DFT results

H-passivated AlN(0001), reaction GaCl(g) → GaCl* (adsorption of a growth species), θ(H) = 3/4, in-plane cell area 1.00 nm²
functional: RPBE//r2SCAN+rVV10
remark: not checked against measurements; includes a rearrangement of the surface; other bonds change too
adsorption energy E_ads (negative if bound): -1.69 eV

low-density amorphous InGaZnO4 (4.75 g/cm³), In atom (neighbours O at 2.02, 2.07, 2.12, 2.19 and 2.35 Å; nearest metal Zn at 3.11 Å; 3.92 Å from the defect) at an O vacancy (charge +1; the missing O was bonded to 1 In, 2 Ga and 1 Zn; nearest metals Ga at 1.9 Å, Ga at 2.1 Å, In at 2.3 Å, Zn at 2.5 Å and Ga at 2.9 Å)
functional: r2SCAN
remark: a learned potential made the glass; this form is never the stable one in HSE06
s-like net spin within the atom's PAW radius: 0.005 electrons
α minus β p-electron population in the atom's PAW sphere: 0.001 electrons
l = 2 spin population in the atom's PAW augmentation sphere: 0.000 electrons

clean Ge(001)-(2×1) under −3.0% biaxial strain, reaction SiH3CH3(g) → SiH2CH3* + H* (dissociative adsorption) at the two atoms of one dimer (bare Ge and bare Ge), 2.41 nm² surface cell
functional: RPBE//r2SCAN+rVV10
remark: not checked against measurements
E_ads before reaction (negative = bound): 0.20 eV
reaction energy with the separated reactants as the zero of energy, to the product: -0.73 eV

bond-breaking step that turns adsorbed HCN into adsorbed CH plus nitrogen adatom on Al/Rh-terminated RhAl(110)
functional: rev-vdW-DF2
breaking C-N bond distance at the TS: 2.10 Å
absolute value of the transition-state imaginary frequency, frozen slab: 348 1/cm
q_ads(TS), net Bader charge: -1.89 e
ΔZPE‡ (forward): -0.06 eV

H loss from cyclo[C(CHC)CHCCHCHCH]* to the surface, giving cyclo[C(CHC)CCCHCHCH]* + H*, on Ru(0001)
functional: harmonic transition-state theory on RPBE//rev-vdW-DF2
log10 of the rate constant of the forward reaction in s⁻¹ at 200 °C: 9.3
log10 of the rate constant of the forward reaction in s⁻¹ at 300 °C: 10.1
log10 of the rate constant of the forward reaction in s⁻¹ at 400 °C: 10.7
log10 k_b (s⁻¹ per site, unit coverages) at 300 °C: 6.8

bare Mo(110) surface, C atom (in CH3In; bonded to 3 H and In) of reacted InMe3 (split into CH3In (on Mo) and 2 × CH3 (on Mo)), coverage = 0.89/nm2
functional: RPBE ΔSCF on r2SCAN+rVV10 geometries
remark: not checked against measurements; other products may be lower; a charge-transfer final state, so the main line may lie higher
C 1s CLS (ref.: C bonded to 3 H and In in InMe3 gas, WF of adsorbate-free surface added): -1.24 eV

gas-phase dissociative electron attachment e⁻ + SnCl(NMe2)2 → Sn(NMe2)2⁻ + Cl
functional: ωB97M-V//ωB97X-D3(BJ)
remark: not checked against measurements
thermochemical threshold at 0 K: 1.81 eV

an isolated pair of neutral Ti and In atoms, lowest electronic state found, relative to the separate atoms
functional: scalar-relativistic MP2
remark: not checked against measurements
interatomic potential at 1.3 Å: 45.42 eV
interatomic potential at 1.4 Å: 30.80 eV
interatomic potential at 1.5 Å: 21.01 eV
interatomic potential at 1.6 Å: 14.79 eV
interatomic potential at 1.8 Å: 6.603 eV
interatomic potential at 2 Å: 2.560 eV